DFT results

Within MS-B86bl, Zn substituting for Al in AlB2 in P6/mmm (1 in 8) is found to have a density of states within about 0.4 eV of the Fermi level of 0.136 states/eV per atom.

Within DFT-PBEsol, C substituting for N in La2ZnN2 in I4/mmm (1 in 10) (remark: doubtful: the cells may differ in a second way, such as a distortion that only some of them made, so their differences needn't come from the stated change) is found to have a density of states within about 0.4 eV of the Fermi level of 0.372 states/eV per atom.

A neutral vanadium vacancy in VMo in #227 (32 atoms/cell) was studied in DFT-HSE06, where its density of states within about 0.4 eV of the Fermi level equals 0.706 states/eV per atom.

Within rMS-RPBEl, scandium antimonide in #194 (remark: doubtful) is found to have a density of states within about 0.4 eV of the Fermi level of 0.200 states/eV per atom.

Within DFT-PBEsol, a neutral S vacancy in Ti3CoS6 in R-3 (30-atom cell) is found to have a density of states within about 0.4 eV of the Fermi level of 0.549 states/eV per atom.

Within DFT-HSE06, neutral interstitial platinum in Mg12PtIn3 in #123 (32 atoms/cell) is found to have a density of states within about 0.4 eV of the Fermi level of 0.346 states/eV per atom.

F substituting for N in MoN in P63/mmc (1 in 16) was studied in DFT-PBEsol, where its density of states within about 0.4 eV of the Fermi level equals 0.460 states/eV per atom.

Within r²SCAN+SOC, a neutral aluminum vacancy (4-fold site) in BaZnAl3 in #107 (45 atoms/cell) is found to have a density of states within about 0.4 eV of the Fermi level of 0.333 states/eV per atom.

Within DFT-PBEsol, Hf4TeS in #38 is found to have a density of states within about 0.4 eV of the Fermi level of 0.429 states/eV per atom.

Within DFT-r2SCAN, BaSrIrAl in #8 is found to have a density of states within about 0.4 eV of the Fermi level of 0.758 states/eV per atom, a shear modulus (Hill average) of 6.97 GPa, a Young's modulus (Hill average) of 19.11 GPa, a Poisson's ratio (Hill average) of 0.371, a longitudinal speed of sound in a polycrystal of 2.547 km/s and a transverse speed of sound in a polycrystal of 1.153 km/s.

A neutral gallium vacancy (5-fold site) in Sr3Pt4Ga7 in #2 (28 atoms/cell) was studied in DFT-r2SCAN, where its density of states within about 0.4 eV of the Fermi level equals 0.400 states/eV per atom.

Within DFT-HSE06, a neutral tin vacancy in Sr3Au2Sn2 in #12 (28 atoms/cell) is found to have a density of states within about 0.4 eV of the Fermi level of 0.405 states/eV per atom.